With r2SCAN+U, we obtain for LiAc3Cr2O9 (C2) an oxygen 2p occupation number per atom of 4.8 and an occupied O 2p band centre relative to the VBM of -2.70 eV.
Calculations on CaHCl2 (C2/m) with r2SCAN+rVV10 yield a hydrogen 1s occupation number per atom of 1.0, an occupied H 1s band centre relative to the VBM of -4.06 eV, a chlorine 3p occupation number per atom of 5.8 and an occupied Cl 3p band centre relative to the VBM of -1.02 eV.
With r2SCAN, we obtain for Ni5GaSb (P4/mmm) an antimony 5s occupation number per atom of 1.6, a centre of gravity of the occupied Sb 5s states with respect to the Fermi energy of -10.42 eV, an antimony 5p occupation number per atom of 3.6 and a centre of gravity of the occupied Sb 5p states with respect to the Fermi energy of -4.25 eV.
Calculations on BaSi2O2N2 (Cmc21) with r2SCAN yield a barium 5p occupation number per atom of 5.9, an occupied Ba 5p band centre relative to the VBM of -11.24 eV, a silicon 3p occupation number per atom of 1.1, an occupied Si 3p band centre relative to the VBM of -4.42 eV, an oxygen 2p occupation number per atom of 5.3 and an occupied O 2p band centre relative to the VBM of -2.30 eV.
Calculations on MgHfSn2 (R-3m) with r2SCAN yield a hafnium 5d occupation number per atom of 3.1, a centre of gravity of the occupied Hf 5d states with respect to the Fermi energy of -2.01 eV, a tin 5s occupation number per atom of 1.5, a centre of gravity of the occupied Sn 5s states with respect to the Fermi energy of -7.52 eV, a tin 5p occupation number per atom of 3.0 and a centre of gravity of the occupied Sn 5p states with respect to the Fermi energy of -3.33 eV.
With r2SCAN, we obtain for TiNbAs (Pmmn) an arsenic 4p occupation number per atom of 3.8 and a centre of gravity of the occupied As 4p states with respect to the Fermi energy of -4.44 eV.
With r2SCAN, we obtain for Mg2Ni2PtZn5 (P4/mbm) a nickel 3d occupation number per atom of 9.2, a centre of gravity of the occupied Ni 3d states with respect to the Fermi energy of -1.86 eV, a platinum 5d occupation number per atom of 9.4, a centre of gravity of the occupied Pt 5d states with respect to the Fermi energy of -3.52 eV, a zinc 3d occupation number per atom of 10 and a centre of gravity of the occupied Zn 3d states with respect to the Fermi energy of -7.68 eV.
With r2SCAN, we obtain for elpasolite Cs2NaLuF6 a cesium 5p occupation number per atom of 5.9, an occupied Cs 5p band centre relative to the VBM of -5.12 eV, a lutetium 5d occupation number per atom of 1.1, an occupied Lu 5d band centre relative to the VBM of -2.49 eV, a lutetium 4f occupation number per atom of 14 and an occupied Lu 4f band centre relative to the VBM of -0.30 eV.
With r2SCAN, we obtain for SrMg3Ag9 (C2/m) a silver 4d occupation number per atom of 9.9 and a centre of gravity of the occupied Ag 4d states with respect to the Fermi energy of -4.96 eV.
Calculations on K4Ba2GeSb4 (Cc) with r2SCAN+rVV10 yield a potassium 3p occupation number per atom of 6.0, an occupied K 3p band centre relative to the VBM of -14.71 eV, a barium 5p occupation number per atom of 6.0, an occupied Ba 5p band centre relative to the VBM of -13.55 eV, a germanium 4s occupation number per atom of 1.4 and an occupied Ge 4s band centre relative to the VBM of -8.73 eV.
With r2SCAN+U, we obtain for CaFe(SO4)2 (C2/m) an iron 3d occupation number per atom of 6.1, an occupied Fe 3d band centre relative to the VBM of -3.39 eV, a sulfur 3p occupation number per atom of 1.2, an occupied S 3p band centre relative to the VBM of -7.78 eV, an oxygen 2p occupation number per atom of 5.0 and an occupied O 2p band centre relative to the VBM of -4.55 eV.
Calculations on KO4H4F (Pbca) with r2SCAN yield a fluorine 2p occupation number per atom of 5.7 and an occupied F 2p band centre relative to the VBM of -2.37 eV.
With r2SCAN, we obtain for WMoCo2P4 (P-6m2) a phosphorus 3p occupation number per atom of 3.5 and a centre of gravity of the occupied P 3p states with respect to the Fermi energy of -4.97 eV.
With r2SCAN, we obtain for LaRhIrSnP (P4/nmm) a lanthanum 5d occupation number per atom of 2.2, a centre of gravity of the occupied La 5d states with respect to the Fermi energy of -2.90 eV, a lanthanum 4f occupation number per atom of 0.2, a centre of gravity of the occupied La 4f states with respect to the Fermi energy of -2.02 eV, a rhodium 4d occupation number per atom of 8.4 and a centre of gravity of the occupied Rh 4d states with respect to the Fermi energy of -2.51 eV.
With r2SCAN, we obtain for HfTiPd4Al2 (P-6m2) a hafnium 5d occupation number per atom of 2.7, a centre of gravity of the occupied Hf 5d states with respect to the Fermi energy of -2.61 eV, a titanium 3d occupation number per atom of 2.7, a centre of gravity of the occupied Ti 3d states with respect to the Fermi energy of -1.75 eV, a palladium 4d occupation number per atom of 9.2 and a centre of gravity of the occupied Pd 4d states with respect to the Fermi energy of -3.86 eV.
Calculations on Mg3Ni2 (R-3) with r2SCAN yield a nickel 3d occupation number per atom of 9.2 and a centre of gravity of the occupied Ni 3d states with respect to the Fermi energy of -1.53 eV.